Calculated properties

## amorphous gallium zinc oxide with an atomic Ga:Zn ratio of 1:1, O atom (bonded to 3 Zn; 2.93 Å from the defect) at an O vacancy holding one H (charge +1; as H on metal; the missing O was bonded to 1 Ga and 3 Zn; nearest metals Zn at 1.7 Å, Zn at 1.8 Å, Zn at 2.6 Å, Ga at 3.2 Å and Ga at 3.2 Å)
HSE06 on r2SCAN geometries results
remark: such values missed their lab check; a learned potential made the glass; includes a lasting rearrangement of the glass
electric quadrupole coupling constant C_Q of the O-17 nucleus: 4.74 MHz

## the reaction Al(C2H5)(EtCp)* → Al(EtCp)* + C2H5* on Al/Ir-terminated IrAl(110)
harmonic transition-state theory on optB88-vdW//rev-vdW-DF2 results
remark: the same calculation in rev-vdW-DF2 missed its lab check on barriers; a much lower path may exist; no saddle was found on the path
decadic logarithm of the forward rate coefficient in s⁻¹ at 200 °C: 4.5
decadic logarithm of the forward rate coefficient in s⁻¹ at 300 °C: 6.3
decadic logarithm of the forward rate coefficient in s⁻¹ at 400 °C: 7.6
log10(k_rev/s⁻¹) at 300 °C, per site at unit coverages: 5.4

## (111)-oriented SrTiO3/LaAlO3 perovskite superlattice, 2 and 2 cation planes in turn, stress-free, space group R3, pseudocubic axes a ≤ b ≤ c, single domain at 0 K and fixed strain
r2SCAN+rVV10 with PBEsol's Born charges and ε∞ results
remark: this method missed its lab check; functionals give different space groups; the cell is polar, so this may be a frozen ferroelectric's response; omits the quantum motion that keeps real SrTiO3 non-polar
average static dielectric constant: 41.6
ε_⊥(ω = 0) normal to the layers: 41.9
a-axis static dielectric constant: 41.4
total (electronic + ionic) dielectric constant along b: 41.6
static dielectric tensor component ε_cc: 41.7

## gas-phase dissociation HfCpMe2⁻ → HfCpMe⁻ + CH3
ωB97M-V//ωB97X-D3(BJ) results
remark: not checked against measurements
D(0 K): 3.00 eV

## a free-standing (110) film of 5 cation layers cut from α-PbO2-type (Pbcn) TiO2, indexed on a 4.5 × 5.5 × 4.9 Å cell, bare
r2SCAN on r2SCAN+rVV10 geometries results
remark: not checked against measurements; these methods wrongly put other TiO2 phases below rutile
energy difference ΔE relative to the bulk tetragonal rutile (P42/mnm) phase: 237.6 meV per cation
bulk energy of the corresponding polymorph with respect to rutile (P42/mnm): -19.5 meV per cation

## a-InGaZnO (In:Ga:Zn = 5:1:6), In atom (bonded to 5 O; 2.73 Å from the defect) at interstitial H (charge +1; as a hydroxyl; nearest metals Zn at 2.6 Å, In at 2.7 Å, In at 2.7 Å, In at 2.9 Å and Zn at 2.9 Å)
HSE06 on r2SCAN geometries results
remark: such values missed their lab check, which had only other elements; a learned potential made the glass
¹¹⁵In NMR quadrupolar coupling parameter C_Q: -199 MHz

## (3 OH + H2O)/GaN(0001) with one adsorbate atop every surface Ga, band of the torsion of OH bonded to Ga (mixed with the Ga-O stretch of OH2 bonded to Ga; the 3rd highest in wavenumber of 4 such; 2 modes per cell), 1.0 nm² cell
GGA-PBEsol results
remark: not checked against measurements; the slab has an unscreened polarization field
surface-normal component of the infrared intensity per cell: 4.0 km/mol

## CH3Cl adsorbate on a hydroxylated α-Al2O3(0001) surface with a bridging OH coverage of 15.3 per nm², coverage 0.73 per nm², intact
r2SCAN+rVV10 results
adsorbate charge state from Bader charge analysis (net charge, electron gain negative): 0.01 e
vacuum level shift ΔE_vac due to adsorption: 0.04 eV

## Mo(CO)6/rutile SnO2(110), hydroxylated (terminal OH: 4.7 nm⁻², bridging OH: 4.7 nm⁻²), coverage 0.78 per nm², intact
ωB97M-V//r2SCAN+rVV10 results
remark: not checked against measurements; depends on the slab's thickness
adsorption energy E_ads (negative = exothermic): -0.46 eV

## methylated amorphous SiO2 (a model of SiOCH), with 2.8 Si-CH3 and 1.4 OH per nm², reaction O-H* + MoO2Cl2 → O-MoO2Cl* + HCl at a full inhibitor layer of bis(dimethylamino)dimethylsilane (bound by SiMe2(NMe2)2 + H* → SiC4H12N* + C2H7N; 0.7 per nm²), 1.45 nm² cell
rev-vdW-DF2//r2SCAN+rVV10 results
remark: not checked against measurements; one patch of a glass that a learned potential made; the slab may have a lower form
apparent barrier (transition state vs. separated reactants): 0.72 eV
activation barrier relative to the adsorbed state: 1.15 eV
reaction energy to the adsorbed products, relative to the separated reactants: 0.14 eV
reaction energy from the separated reactants to the separated products: 0.41 eV

## Zr4Al3 [P6/mmm]
r2SCAN + Boltzmann transport results
remark: this method missed its lab check
electrical resistivity due to phonon scattering at 373 K, current along a: 38.6 μΩ-cm
electrical resistivity due to phonon scattering at 373 K, current along c: 19.2 μΩ-cm
ρ_ph,avg at 373 K (average over directions): 28.9 μΩ-cm

## amorphous In-Zn oxide (In:Zn = 1:3), O atom (of a hydroxyl; neighbours Zn at 2.09 Å (which has 4 O), Zn at 2.13 Å (5 O), In at 2.19 Å (6 O); H at 0.976 Å; 0.98 Å from the defect) at interstitial H (charge -1; as a hydroxyl; nearest metals Zn at 2.3 Å, Zn at 2.5 Å, Zn at 2.6 Å, In at 2.7 Å and Zn at 3.0 Å)
r²SCAN results
remark: such values missed their lab check; a learned potential made the glass; it may ionize in a larger cell; metals trap two of the electrons, and in HSE06 such forms are almost never as stable as charge +1
electric quadrupole coupling constant C_Q of the O-17 nucleus: -5.15 MHz
quadrupolar asymmetry: 0.29

## Al(C2H5)2Cl(ads) → Al(C2H5)Cl(ads) + C2H5(ads) on Al3Ta(110) with Al termination
harmonic transition-state theory on r2SCAN+rVV10//rev-vdW-DF2 results
remark: the same calculation in rev-vdW-DF2 missed its lab check on barriers; no saddle was found on the path
decadic logarithm of the forward rate coefficient in s⁻¹ at 200 °C: 10.5
decadic logarithm of the forward rate coefficient in s⁻¹ at 300 °C: 11.2
decadic logarithm of the forward rate coefficient in s⁻¹ at 400 °C: 11.7
log10(k_rev/s⁻¹) at 300 °C, per site at unit coverages: 13.1
log₁₀ of the surface reaction probability per collision from the gas phase at 300 °C: 0.0

## SiO2 on Si(001) under 1.5% biaxial compression, Si dangling bond (backed by two Si and one O) (charge 0; spin moment 1 μB; 0.8 Å into the Si from the interface; nearest its centre are Si at 0.0 Å, O at 1.6 Å and Si at 2.3 Å) in a stack
PBEsol on HSE06 geometries results
remark: atoms' shifts narrowly missed their lab check; one small model of the interface
mean defect-induced chemical shift of the silicon 2p binding energy (initial state, 2 atoms at 3.9 Å from the defect centre): 0.03 eV

## hexagonal BN, C-on-B substitution (C_B), at the measured lattice, charge +1, atom: B with 3 N at 1.42 to 1.49 Å, 2.5 Å from the defect
PBEsol ΔSCF on r2SCAN geometries results
remark: such values missed their lab check, which had only other elements
B 1s XPS chemical shift relative to the defect-free host: 1.35 eV

## β-Si3N4 [P63/m, no. 176], As interstitial (As_i), charge +2, 1 unpaired electron, no free-carrier scattering, averaged over directions
HSE06 (partly with r2SCAN force constants) + T-matrix and Boltzmann transport results
remark: the same calculation in r2SCAN missed its lab check on dopants that give free carriers; the defect's scattering is probably a little low; leaves out scattering by the defect's spin or reorientation; this method makes the pure crystal's conductivity far too high; rough, as an atom is too loosely held to be harmonic
lattice thermal conductivity κ_L (300 K, 1e17 defects/cm³): 204 W/(m K)
lattice component of the thermal conductivity at room temperature with 1 × 10¹⁸ defects per cm³: 202 W/(m K)
κ_ph (T = 300 K, n_def = 1 × 10¹⁹ cm⁻³): 186 W/(m K)
lattice thermal conductivity at room temperature for a defect concentration of 1 × 10²⁰ cm⁻³: 120 W/(m K)
phonon heat conductivity for 1 × 10²¹ defects per cubic centimeter at room temperature: 39.3 W/(m K)

## Si(110) surface with all other surface sites capped by H, reaction PH2C(CH3)3(g) → PHC(CH3)3* + H* (dissociative adsorption) at two bonded surface atoms (bare Si and bare Si), 1.25 nm² cell
RPBE//r2SCAN+rVV10 results
remark: r2SCAN+rVV10 missed its lab check on barriers
E_a from the adsorbed state: 0.61 eV
apparent activation energy (TS relative to the separated reactants): 0.09 eV
activation energy for the back reaction: 1.25 eV

## low-density amorphous InGaZnO4 (5.53 g/cm³), O atom (bonded to 1 In, 1 Ga and 2 Zn; 2.71 Å from the defect) at an O vacancy holding one H (charge +1; as H on metal; the missing O was bonded to 1 In and 2 Ga; nearest metals Ga at 1.7 Å, In at 2.2 Å, Ga at 2.5 Å, Zn at 3.0 Å and Ga at 3.5 Å)
r²SCAN results
remark: not checked against measurements; a learned potential made the glass; without the cell's charged background, about 0.2 eV higher per unit of positive charge; with the core hole its sign may differ
initial-state ΔBE(O 1s) vs. the O mean in the defect-free film: 0.50 eV
initial-state ΔBE(O 1s) vs. the same atom without the defect: 0.23 eV

## amorphous indium zinc oxide with an atomic In:Zn ratio of 1:5, H atom (of a hydroxyl; nearest O at 0.972 and 2.25 Å; its O has Zn at 2.02 Å (which has 4 O), Zn at 2.04 Å (4 O), Zn at 2.20 Å (5 O)) at interstitial H (charge +1; as a hydroxyl; nearest metals Zn at 2.4 Å, Zn at 2.4 Å, Zn at 2.6 Å, Zn at 2.7 Å and Zn at 2.7 Å)
HSE06 on r2SCAN geometries results
remark: such values missed their lab check, which had only other elements; a learned potential made the glass
²H quadrupole coupling C_Q (eQV_zz/h): 0.280 MHz
quadrupolar asymmetry: 0.04

## InAs (F-43m) with a substitutional beryllium concentration of 1.1×10²¹ cm⁻³ (6.25% of the indium sublattice), periodic array of neutral dopants, at the undoped r2SCAN+rVV10 lattice, no spin-orbit coupling
r²SCAN results
remark: the same calculation in HSE06 missed its lab check
absorption-edge blueshift of the pristine host in the rigid-band approximation (RBA) at equivalent hole doping: 0.555 eV
rigid-band optical mass of the undoped host at the same hole density: 0.499 m_e
unscreened plasma energy of the undoped host in the rigid-band approximation at the same hole concentration: 1.75 eV

## CoF3(H2O)2⁻ (aq), trigonal bipyramidal, quartet
ωB97M-V/SMD//B3LYP-D4 with no outer waters results
net atomic charge of cobalt from intrinsic atomic orbitals: 1.44 e
average IAO charge per F ligand: -0.85 e
mean net charge per inner-sphere water molecule in the intrinsic atomic orbital basis: 0.06 e
IAO charge on the most positive H: 0.429 e
spin population ρ_s(Co): 2.78

## Ga-doped wurtzite Al0.67Sc0.33N with Ga on 8.33% of cation sites, (0001) film at -3% biaxial strain, one quasi-random Al28Sc16Ga4N48 cell, lowest unconstrained path found for polarization reversal in 48 formula units
GGA-PBEsol results
remark: not checked against measurements
transition-state energy for polarization switching, relative to the initial polar state: 71.2 meV per formula unit

## the gas-phase reaction AlH(CH3)Br → Al(CH3) + HBr
ωB97M(2)//PBE0-D3(BJ) results
remark: the same calculation in ωB97M-V missed its lab check on main-group barriers
activation enthalpy ΔH‡ at 298 K, one step: 286.2 kJ mol⁻¹

## an isolated pair of neutral Ne and Pt atoms, lowest electronic state found, classical scattering by the repulsive part of the potential, by centre-of-mass energy
scalar-relativistic Hartree-Fock results
remark: not checked against measurements
momentum-transfer cross section at 100 eV: 3.46 Å²
momentum-transfer cross section at 300 eV: 2.10 Å²
momentum-transfer cross section at 1000 eV: 1.09 Å²
momentum-transfer cross section at 3000 eV: 0.540 Å²